Formula & Space group & System & Method & Result \\
\hline
Pt2Ni2GeSi3 & Pm & neutral Si vacancy (next to 4 Ni, 2 Pt and 2 Si), 32-atom cell & r²SCAN & density of states within about 0.4 eV of the Fermi level 0.249 states/eV per atom \\
Nb6AlIr & Pm-3 & - & r²SCAN & density of states within about 0.4 eV of the Fermi level 0.833 states/eV per atom; shear modulus (Hill average) 95.41 GPa; Young's modulus (Hill average) 246.9 GPa; highest zone-centre vibration of the computed cell 306.0 cm⁻¹; energy of mixing from Nb3Ir and Nb3Al in the Pm-3n structure -27.70 meV/atom; Poisson's ratio (Hill average) 0.294 \\
TaNbAsP & Imm2 & neutral As_Ta center, 36 atoms per supercell & GGA-PBE & density of states within about 0.4 eV of the Fermi level 0.314 states/eV per atom \\
TiMoCS & P-6m2 & P substituting for S (next to 6 Mo), 12.5% P & GGA-PBEsol & density of states within about 0.4 eV of the Fermi level 0.485 states/eV per atom \\